DFT results

r2SCAN+rVV10 predicts that monoclinic AgSbSe3 [C2/m] has a cell volume per atom of 26.7 Å3/atom. DFT-r2SCAN predicts that the 193Ir Mössbauer spectrum of FeRhIr2 [I4/mmm] has an Ir isomer shift relative to Ir metal of 0.52 mm/s.